Relaxed structures from a DFT study of Ge at the Σ17 (410)[001] symmetric tilt grain boundary in fcc Cu

They can include metastable forms and reference structures, such as a clean host or a free molecule. Learned potentials proposed many of the starting structures, and made any amorphous part.

A periodic cell (Cu161Ge), relaxed in r2SCAN with the first 27 atoms held:
162
Lattice="5.3635 -7.3714 0 5.3635 7.3714 0 0 0 23.923" pbc="T T T"
Cu 3.576 -4.219 0
Cu 7.151 -4.219 0
Cu 1.788 -2.368 0
Cu 5.363 -2.368 0
Cu 8.939 -2.368 0
Cu 3.576 -0.563 0
Cu 7.151 -0.563 0
Cu 5.363 3.152 0
Cu 5.363 6.808 0
Cu 5.363 -5.794 1.153
Cu 3.576 1.577 1.153
Cu 7.151 1.577 1.153
Cu 1.788 -0.205 1.53
Cu 5.363 -0.205 1.53
Cu 8.939 -0.205 1.53
Cu 3.576 -2.046 1.851
Cu 7.151 -2.046 1.851
Cu 5.363 5.325 1.851
Cu 3.576 -2.046 22.072
Cu 7.151 -2.046 22.072
Cu 5.363 5.325 22.072
Cu 1.788 -0.205 22.393
Cu 5.363 -0.205 22.393
Cu 8.939 -0.205 22.393
Cu 5.363 -5.794 22.77
Cu 3.576 1.577 22.77
Cu 7.151 1.577 22.77
Cu 5.364 -3.662 2.193
Cu 3.576 3.709 2.191
Cu 7.151 3.709 2.191
Cu 1.788 2.006 2.73
Cu 5.364 2.004 2.73
Cu 8.94 2.006 2.731
Cu 5.364 -7.181 3.2
Cu 3.577 0.189 3.2
Cu 7.154 0.19 3.201
Cu 1.788 -1.553 3.609
Cu 5.366 -1.553 3.608
Cu 8.944 -1.553 3.608
Cu 3.575 -3.254 4.02
Cu 7.157 -3.255 4.02
Cu 5.366 4.115 4.02
Cu 5.368 -4.972 4.43
Cu 3.579 2.396 4.429
Cu 7.153 2.398 4.43
Cu 1.79 0.648 4.884
Cu 5.366 0.645 4.885
Cu 8.945 0.648 4.886
Cu 3.576 -1.103 5.344
Cu 7.161 -1.102 5.343
Cu 5.368 6.271 5.346
Cu 5.37 -2.836 5.757
Cu 3.584 4.539 5.769
Cu 7.153 4.538 5.77
Cu 3.578 -4.558 6.175
Cu 7.163 -4.558 6.174
Cu 5.367 2.812 6.174
Cu 5.371 -6.279 6.601
Cu 3.582 1.088 6.6
Cu 7.156 1.088 6.6
Cu 5.372 -0.653 7.049
Cu 1.793 -0.657 7.059
Cu 8.948 -0.657 7.06
Cu 3.569 -2.414 7.503
Cu 7.175 -2.413 7.505
Cu 5.37 4.956 7.513
Cu 5.371 -4.139 7.922
Cu 3.587 3.242 7.932
Cu 7.154 3.24 7.93
Cu 1.797 1.543 8.344
Cu 8.945 1.542 8.344
Cu 5.371 1.552 8.344
Cu 5.372 7.168 8.749
Cu 3.57 -0.185 8.754
Cu 7.175 -0.184 8.756
Cu 1.78 -2.013 9.22
Ge 5.371 -2.018 9.237
Cu 8.968 -2.013 9.229
Cu 3.567 -3.731 9.767
Cu 7.177 -3.728 9.77
Cu 5.374 3.653 9.775
Cu 5.372 -5.356 10.102
Cu 3.585 2.036 10.114
Cu 7.162 2.034 10.113
Cu 1.794 0.198 10.432
Cu 8.956 0.198 10.437
Cu 5.372 0.225 10.45
Cu 3.576 -1.593 10.826
Cu 7.164 -1.589 10.825
Cu 5.381 5.794 10.82
Cu 3.584 4.212 11.935
Cu 5.377 -6.808 11.973
Cu 3.569 0.559 11.97
Cu 7.175 0.56 11.97
Cu 1.79 2.371 11.968
Cu 5.371 2.36 11.973
Cu 8.957 2.371 11.967
Cu 7.161 4.209 11.97
Cu 5.373 -3.164 12.197
Cu 3.558 -1.57 13.135
Cu 7.194 -1.572 13.133
Cu 5.369 5.79 13.124
Cu 1.791 0.207 13.51
Cu 5.372 0.196 13.486
Cu 8.956 0.21 13.507
Cu 5.373 -5.329 13.83
Cu 3.585 2.037 13.823
Cu 7.158 2.04 13.822
Cu 3.577 -3.711 14.17
Cu 7.168 -3.712 14.17
Cu 5.369 3.657 14.162
Cu 1.785 -2.007 14.717
Cu 5.374 -2.006 14.696
Cu 8.958 -2.005 14.721
Cu 3.585 -0.191 15.179
Cu 7.159 -0.191 15.177
Cu 5.37 7.179 15.181
Cu 5.371 1.545 15.58
Cu 1.796 1.55 15.589
Cu 8.946 1.551 15.588
Cu 5.371 -4.12 15.997
Cu 3.584 3.247 15.992
Cu 7.156 3.247 15.992
Cu 3.583 -2.404 16.405
Cu 7.158 -2.403 16.407
Cu 5.371 4.965 16.415
Cu 1.795 -0.65 16.868
Cu 5.369 -0.654 16.863
Cu 8.944 -0.65 16.869
Cu 5.368 -6.273 17.323
Cu 3.582 1.097 17.323
Cu 7.155 1.097 17.322
Cu 3.579 -4.546 17.745
Cu 7.158 -4.546 17.747
Cu 5.368 2.822 17.744
Cu 5.367 -2.826 18.153
Cu 3.579 4.545 18.152
Cu 7.157 4.545 18.152
Cu 3.58 -1.098 18.577
Cu 7.154 -1.099 18.577
Cu 5.368 6.275 18.577
Cu 5.367 0.65 19.032
Cu 1.791 0.652 19.034
Cu 8.941 0.651 19.034
Cu 5.365 -4.967 19.492
Cu 3.579 2.404 19.492
Cu 7.153 2.404 19.491
Cu 3.577 -3.251 19.903
Cu 7.152 -3.251 19.904
Cu 5.366 4.121 19.902
Cu 1.79 -1.55 20.312
Cu 5.364 -1.551 20.312
Cu 8.94 -1.551 20.312
Cu 5.364 -7.179 20.721
Cu 3.578 0.193 20.721
Cu 7.152 0.192 20.721
Cu 1.789 2.007 21.191
Cu 5.365 2.006 21.189
Cu 8.939 2.007 21.191
Cu 5.364 -3.661 21.731
Cu 3.576 3.711 21.73
Cu 7.152 3.711 21.729

A slab (Cu162Ge), relaxed in r2SCAN with the first 27 atoms held:
163
Lattice="5.3635 -7.3714 0 5.3635 7.3714 0 0 0 35.94" pbc="T T F"
Cu 3.577 -2.036 16.774
Cu 7.152 -2.036 16.774
Cu 5.364 5.335 16.774
Cu 1.789 -0.191 17.088
Cu 5.364 -0.191 17.088
Cu 8.94 -0.191 17.088
Cu 5.364 -5.777 17.466
Cu 3.577 1.594 17.466
Cu 7.152 1.594 17.466
Cu 3.577 -4.198 18.611
Cu 7.152 -4.198 18.611
Cu 1.789 -2.352 18.621
Cu 5.364 -2.352 18.621
Cu 8.94 -2.352 18.621
Cu 3.577 -0.542 18.62
Cu 7.152 -0.542 18.62
Cu 5.364 3.173 18.611
Cu 5.364 6.829 18.62
Cu 5.364 -5.769 19.77
Cu 3.577 1.602 19.77
Cu 7.152 1.602 19.77
Cu 1.789 -0.186 20.148
Cu 5.364 -0.186 20.148
Cu 8.94 -0.186 20.148
Cu 3.577 -2.028 20.471
Cu 7.152 -2.028 20.471
Cu 5.364 5.343 20.471
Ge 5.376 -1.042 6.028
Cu 3.623 0.675 6.447
Cu 7.13 0.673 6.447
Cu 5.374 -6.642 6.47
Cu 1.828 2.391 6.847
Cu 8.923 2.391 6.847
Cu 5.378 2.41 6.856
Cu 5.376 -3.243 7.154
Cu 3.61 4.103 7.255
Cu 7.142 4.107 7.256
Cu 3.539 -1.542 7.596
Cu 7.216 -1.546 7.59
Cu 5.374 5.856 7.625
Cu 1.792 0.198 8.034
Cu 8.957 0.197 8.035
Cu 5.378 0.25 8.162
Cu 5.374 -5.372 8.509
Cu 3.579 1.97 8.534
Cu 7.175 1.971 8.535
Cu 7.156 -3.65 8.935
Cu 3.593 -3.65 8.937
Cu 5.376 3.714 8.954
Cu 1.796 -1.925 9.366
Cu 5.375 -1.931 9.358
Cu 8.955 -1.927 9.365
Cu 3.57 -0.203 9.812
Cu 7.18 -0.204 9.813
Cu 5.375 7.177 9.806
Cu 1.79 1.531 10.248
Cu 8.959 1.531 10.248
Cu 5.374 1.549 10.279
Cu 5.374 -4.103 10.67
Cu 3.578 3.268 10.684
Cu 7.169 3.266 10.684
Cu 3.586 -2.372 11.102
Cu 7.16 -2.372 11.104
Cu 5.374 4.993 11.114
Cu 1.791 -0.64 11.548
Cu 5.372 -0.638 11.538
Cu 8.954 -0.642 11.546
Cu 5.371 -6.269 11.993
Cu 3.576 1.099 11.992
Cu 7.164 1.099 11.991
Cu 3.587 -4.539 12.423
Cu 7.154 -4.54 12.422
Cu 5.371 2.837 12.434
Cu 5.37 -2.812 12.838
Cu 3.577 4.556 12.842
Cu 7.164 4.559 12.845
Cu 3.582 -1.081 13.272
Cu 7.158 -1.081 13.272
Cu 5.368 6.289 13.271
Cu 1.791 0.662 13.718
Cu 5.369 0.662 13.714
Cu 8.945 0.662 13.719
Cu 5.368 -4.96 14.175
Cu 3.578 2.411 14.171
Cu 7.158 2.411 14.171
Cu 3.583 -3.241 14.592
Cu 7.151 -3.24 14.592
Cu 5.367 4.136 14.592
Cu 1.792 -1.539 15.008
Cu 5.367 -1.537 15.004
Cu 8.941 -1.538 15.009
Cu 5.367 -7.168 15.416
Cu 3.578 0.206 15.418
Cu 7.153 0.205 15.418
Cu 1.79 2.018 15.88
Cu 5.366 2.017 15.877
Cu 8.941 2.017 15.88
Cu 5.365 -3.648 16.424
Cu 3.577 3.722 16.416
Cu 7.153 3.722 16.418
Cu 5.364 -3.642 20.82
Cu 3.577 3.729 20.819
Cu 7.152 3.73 20.82
Cu 1.79 2.025 21.354
Cu 5.365 2.024 21.355
Cu 8.94 2.025 21.354
Cu 5.365 -7.159 21.819
Cu 3.577 0.212 21.817
Cu 7.152 0.212 21.817
Cu 1.789 -1.533 22.235
Cu 5.365 -1.533 22.235
Cu 8.941 -1.533 22.235
Cu 3.576 -3.235 22.647
Cu 7.153 -3.235 22.647
Cu 5.365 4.137 22.648
Cu 5.365 -4.951 23.061
Cu 3.578 2.42 23.062
Cu 7.153 2.42 23.062
Cu 1.792 0.672 23.513
Cu 5.367 0.672 23.513
Cu 8.942 0.673 23.512
Cu 3.58 -1.074 23.966
Cu 7.155 -1.074 23.966
Cu 5.368 6.298 23.966
Cu 5.369 -2.806 24.402
Cu 3.581 4.566 24.402
Cu 7.157 4.566 24.402
Cu 3.582 -4.527 24.814
Cu 7.158 -4.527 24.814
Cu 5.37 2.845 24.814
Cu 5.37 -6.254 25.24
Cu 3.583 1.117 25.241
Cu 7.158 1.117 25.241
Cu 1.796 -0.626 25.69
Cu 5.371 -0.626 25.69
Cu 8.946 -0.626 25.689
Cu 3.584 -2.362 26.139
Cu 7.158 -2.362 26.139
Cu 5.371 5.009 26.139
Cu 5.371 -4.081 26.571
Cu 3.583 3.291 26.571
Cu 7.16 3.291 26.571
Cu 1.795 1.573 26.979
Cu 5.371 1.572 26.979
Cu 8.946 1.573 26.979
Cu 3.583 -0.179 27.395
Cu 7.158 -0.179 27.395
Cu 5.371 7.193 27.394
Cu 1.796 -1.972 27.901
Cu 5.37 -1.971 27.901
Cu 8.946 -1.972 27.901
Cu 3.583 -3.681 28.321
Cu 7.158 -3.68 28.321
Cu 5.371 3.691 28.32
Cu 5.37 -5.405 28.677
Cu 3.583 1.967 28.677
Cu 7.158 1.967 28.677
Cu 1.796 0.253 29.065
Cu 5.371 0.253 29.066
Cu 8.946 0.253 29.065
Cu 3.583 -1.433 29.454
Cu 7.157 -1.433 29.453
Cu 5.371 5.938 29.452

A slab (Cu161Ge), relaxed in r2SCAN with the first 27 atoms held:
162
Lattice="5.3635 -7.3714 0 5.3635 7.3714 0 0 0 35.94" pbc="T T F"
Cu 3.577 -2.036 16.774
Cu 7.152 -2.036 16.774
Cu 5.364 5.335 16.774
Cu 1.789 -0.191 17.088
Cu 5.364 -0.191 17.088
Cu 8.94 -0.191 17.088
Cu 5.364 -5.777 17.466
Cu 3.577 1.594 17.466
Cu 7.152 1.594 17.466
Cu 3.577 -4.198 18.611
Cu 7.152 -4.198 18.611
Cu 1.789 -2.352 18.621
Cu 5.364 -2.352 18.621
Cu 8.94 -2.352 18.621
Cu 3.577 -0.542 18.62
Cu 7.152 -0.542 18.62
Cu 5.364 3.173 18.611
Cu 5.364 6.829 18.62
Cu 5.364 -5.769 19.77
Cu 3.577 1.602 19.77
Cu 7.152 1.602 19.77
Cu 1.789 -0.186 20.148
Cu 5.364 -0.186 20.148
Cu 8.94 -0.186 20.148
Cu 3.577 -2.028 20.471
Cu 7.152 -2.028 20.471
Cu 5.364 5.343 20.471
Cu 5.374 -6.65 6.476
Cu 3.587 0.721 6.477
Cu 7.163 0.721 6.474
Cu 1.799 2.409 6.863
Cu 5.375 2.409 6.864
Cu 8.95 2.409 6.863
Cu 5.374 -3.243 7.258
Cu 3.586 4.128 7.258
Cu 7.162 4.128 7.258
Cu 3.587 -1.517 7.619
Cu 7.163 -1.517 7.62
Cu 5.374 5.854 7.619
Cu 1.798 0.189 8.035
Cu 5.375 0.188 8.034
Cu 8.949 0.189 8.035
Cu 5.374 -5.394 8.533
Cu 3.586 1.977 8.533
Cu 7.162 1.976 8.532
Cu 3.587 -3.641 8.949
Cu 7.162 -3.642 8.949
Cu 5.375 3.731 8.949
Cu 1.8 -1.917 9.367
Cu 5.375 -1.917 9.369
Cu 8.951 -1.917 9.369
Cu 3.587 -0.196 9.807
Cu 7.162 -0.196 9.808
Cu 5.374 7.175 9.807
Cu 1.798 1.533 10.247
Cu 5.375 1.533 10.247
Cu 8.949 1.533 10.247
Cu 5.374 -4.102 10.681
Cu 3.587 3.269 10.681
Cu 7.163 3.27 10.681
Cu 3.586 -2.37 11.112
Cu 7.162 -2.37 11.112
Cu 5.375 5.002 11.112
Cu 1.797 -0.636 11.544
Cu 5.372 -0.636 11.545
Cu 8.949 -0.636 11.546
Cu 5.371 -6.271 11.991
Cu 3.583 1.101 11.991
Cu 7.159 1.101 11.992
Cu 3.583 -4.54 12.423
Cu 7.158 -4.54 12.422
Cu 5.371 2.832 12.423
Cu 5.369 -2.812 12.843
Cu 3.582 4.559 12.843
Cu 7.158 4.559 12.844
Cu 3.58 -1.081 13.275
Cu 7.156 -1.081 13.273
Cu 5.37 6.29 13.275
Cu 1.792 0.662 13.716
Cu 5.367 0.662 13.717
Cu 8.943 0.662 13.717
Cu 5.368 -4.96 14.172
Cu 3.58 2.412 14.172
Cu 7.155 2.412 14.173
Cu 3.579 -3.24 14.592
Cu 7.154 -3.24 14.59
Cu 5.366 4.131 14.592
Cu 1.791 -1.538 15.01
Cu 5.367 -1.538 15.008
Cu 8.941 -1.538 15.007
Cu 5.366 -7.164 15.417
Cu 3.578 0.207 15.417
Cu 7.154 0.207 15.415
Cu 1.79 2.017 15.877
Cu 5.365 2.017 15.877
Cu 8.941 2.018 15.878
Cu 5.365 -3.649 16.419
Cu 3.577 3.722 16.42
Cu 7.153 3.723 16.417
Cu 5.365 -3.642 20.821
Cu 3.576 3.73 20.821
Cu 7.152 3.732 20.822
Cu 1.79 2.026 21.352
Cu 5.364 2.026 21.355
Cu 8.941 2.026 21.354
Cu 5.365 -7.158 21.819
Cu 3.577 0.214 21.819
Cu 7.153 0.212 21.825
Cu 1.789 -1.532 22.239
Cu 5.368 -1.531 22.236
Cu 8.94 -1.531 22.236
Cu 7.154 -3.233 22.649
Cu 3.583 -3.232 22.651
Cu 5.36 4.138 22.652
Cu 5.368 -4.95 23.059
Cu 3.575 2.421 23.062
Cu 7.154 2.426 23.052
Cu 1.791 0.675 23.512
Cu 5.364 0.672 23.513
Cu 8.944 0.672 23.514
Cu 3.578 -1.074 23.965
Cu 7.155 -1.076 23.979
Cu 5.369 6.297 23.966
Cu 5.372 -2.806 24.409
Cu 3.578 4.565 24.411
Cu 7.157 4.563 24.402
Cu 3.586 -4.53 24.814
Cu 7.157 -4.525 24.82
Cu 5.364 2.843 24.812
Cu 5.372 -6.255 25.24
Cu 3.58 1.116 25.239
Cu 7.157 1.126 25.222
Cu 1.795 -0.621 25.691
Cu 5.364 -0.628 25.69
Cu 8.951 -0.63 25.69
Cu 3.582 -2.366 26.137
Cu 5.374 5.005 26.137
Cu 7.158 -2.37 26.163
Cu 5.37 -4.09 26.579
Cu 3.584 3.282 26.579
Cu 7.16 3.282 26.562
Cu 1.793 1.583 26.988
Cu 5.374 1.564 26.981
Cu 8.945 1.563 26.98
Cu 3.587 -0.176 27.398
Cu 7.16 -0.174 27.357
Cu 5.367 7.194 27.397
Cu 1.796 -1.967 27.887
Cu 5.355 -1.981 27.906
Cu 8.964 -1.986 27.909
Cu 3.571 -3.685 28.314
Cu 5.387 3.684 28.315
Cu 7.157 -3.686 28.371
Cu 5.348 -5.417 28.683
Cu 3.603 1.958 28.683
Cu 7.162 1.971 28.673
Cu 5.396 0.237 29.086
Cu 8.924 0.234 29.086
Cu 1.795 0.273 29.066
Ge 7.161 -1.473 29.528
Cu 3.552 -1.423 29.455
Cu 5.403 5.946 29.455

A slab (Cu161Ge), relaxed in r2SCAN with the first 27 atoms held:
162
Lattice="5.3635 -7.3714 0 5.3635 7.3714 0 0 0 35.94" pbc="T T F"
Cu 3.577 -2.036 16.774
Cu 7.152 -2.036 16.774
Cu 5.364 5.335 16.774
Cu 1.789 -0.191 17.088
Cu 5.364 -0.191 17.088
Cu 8.94 -0.191 17.088
Cu 5.364 -5.777 17.466
Cu 3.577 1.594 17.466
Cu 7.152 1.594 17.466
Cu 3.577 -4.198 18.611
Cu 7.152 -4.198 18.611
Cu 1.789 -2.352 18.621
Cu 5.364 -2.352 18.621
Cu 8.94 -2.352 18.621
Cu 3.577 -0.542 18.62
Cu 7.152 -0.542 18.62
Cu 5.364 3.173 18.611
Cu 5.364 6.829 18.62
Cu 5.364 -5.769 19.77
Cu 3.577 1.602 19.77
Cu 7.152 1.602 19.77
Cu 1.789 -0.186 20.148
Cu 5.364 -0.186 20.148
Cu 8.94 -0.186 20.148
Cu 3.577 -2.028 20.471
Cu 7.152 -2.028 20.471
Cu 5.364 5.343 20.471
Cu 5.375 -6.65 6.469
Cu 3.586 0.722 6.471
Cu 7.163 0.721 6.471
Cu 1.799 2.41 6.858
Cu 5.375 2.41 6.859
Cu 8.951 2.41 6.858
Cu 5.374 -3.242 7.254
Cu 3.586 4.129 7.253
Cu 7.162 4.129 7.253
Cu 3.587 -1.517 7.615
Cu 7.162 -1.517 7.616
Cu 5.375 5.855 7.615
Cu 1.798 0.189 8.03
Cu 5.374 0.189 8.031
Cu 8.951 0.189 8.03
Cu 5.374 -5.394 8.529
Cu 3.586 1.978 8.529
Cu 7.162 1.977 8.529
Cu 3.586 -3.641 8.946
Cu 7.162 -3.641 8.946
Cu 5.375 3.731 8.946
Cu 1.8 -1.916 9.366
Cu 5.375 -1.916 9.366
Cu 8.951 -1.916 9.365
Cu 3.586 -0.195 9.805
Cu 7.163 -0.195 9.805
Cu 5.374 7.176 9.806
Cu 1.798 1.534 10.244
Cu 5.374 1.534 10.245
Cu 8.95 1.533 10.244
Cu 5.375 -4.101 10.678
Cu 3.587 3.27 10.678
Cu 7.162 3.27 10.678
Cu 3.586 -2.369 11.109
Cu 7.162 -2.369 11.109
Cu 5.374 5.002 11.11
Cu 1.797 -0.636 11.543
Cu 5.373 -0.636 11.543
Cu 8.948 -0.636 11.543
Cu 5.371 -6.27 11.99
Cu 3.583 1.101 11.99
Cu 7.159 1.101 11.99
Cu 3.583 -4.54 12.42
Cu 7.158 -4.54 12.42
Cu 5.371 2.832 12.422
Cu 5.369 -2.812 12.842
Cu 3.582 4.559 12.842
Cu 7.158 4.559 12.842
Cu 3.581 -1.081 13.273
Cu 7.156 -1.081 13.272
Cu 5.369 6.291 13.273
Cu 1.792 0.663 13.716
Cu 5.368 0.663 13.715
Cu 8.944 0.663 13.716
Cu 5.368 -4.959 14.173
Cu 3.579 2.412 14.172
Cu 7.157 2.412 14.172
Cu 3.58 -3.241 14.591
Cu 7.154 -3.241 14.59
Cu 5.367 4.131 14.591
Cu 1.791 -1.539 15.007
Cu 5.367 -1.538 15.008
Cu 8.942 -1.538 15.007
Cu 5.366 -7.165 15.416
Cu 3.578 0.207 15.416
Cu 7.154 0.206 15.415
Cu 1.79 2.018 15.88
Cu 5.366 2.017 15.876
Cu 8.941 2.018 15.879
Cu 5.365 -3.648 16.423
Cu 3.577 3.723 16.421
Cu 7.153 3.723 16.42
Cu 5.365 -3.643 20.827
Cu 3.576 3.729 20.82
Cu 7.153 3.73 20.82
Cu 1.789 2.023 21.358
Cu 5.365 2.026 21.356
Cu 8.942 2.023 21.359
Cu 5.365 -7.158 21.82
Cu 3.576 0.212 21.823
Cu 7.154 0.213 21.823
Cu 1.788 -1.531 22.237
Cu 5.366 -1.532 22.233
Cu 8.943 -1.53 22.236
Cu 3.575 -3.234 22.643
Cu 7.158 -3.233 22.644
Cu 5.365 4.139 22.648
Cu 5.367 -4.954 23.067
Cu 3.581 2.418 23.061
Cu 7.151 2.418 23.061
Cu 1.793 0.67 23.521
Cu 5.366 0.669 23.515
Cu 8.941 0.671 23.52
Cu 3.582 -1.077 23.971
Cu 7.153 -1.077 23.969
Cu 5.369 6.299 23.974
Cu 5.367 -2.806 24.396
Cu 3.583 4.563 24.4
Cu 7.156 4.564 24.399
Cu 3.576 -4.527 24.807
Cu 7.16 -4.526 24.806
Cu 5.371 2.844 24.814
Cu 5.368 -6.258 25.246
Cu 3.581 1.118 25.244
Cu 7.158 1.115 25.244
Cu 1.802 -0.636 25.694
Cu 5.37 -0.628 25.695
Cu 8.941 -0.638 25.693
Cu 3.588 -2.37 26.145
Cu 7.154 -2.371 26.143
Cu 5.371 5 26.142
Cu 5.371 -4.083 26.559
Cu 3.572 3.289 26.576
Cu 7.17 3.29 26.576
Cu 1.786 1.568 26.973
Cu 5.372 1.573 26.975
Cu 8.955 1.567 26.972
Cu 3.575 -0.176 27.402
Cu 7.17 -0.174 27.403
Cu 5.372 7.171 27.387
Cu 1.806 -1.98 27.913
Cu 8.935 -1.974 27.907
Cu 5.375 -1.942 27.901
Cu 5.367 3.689 28.316
Cu 3.601 -3.67 28.353
Cu 7.148 -3.667 28.352
Cu 3.594 1.967 28.68
Cu 7.147 1.973 28.68
Ge 5.376 -5.35 28.835
Cu 1.77 0.267 29.091
Cu 5.374 0.267 29.071
Cu 8.974 0.273 29.092
Cu 3.576 -1.396 29.467
Cu 7.173 -1.395 29.468
Cu 5.368 5.904 29.457
